Computed values

## Co₂Pt₇ (Fmmm, #69)
MEAM (force field) results
lowest optical phonon frequency at Γ (imaginary shown as negative): 103.3 cm⁻¹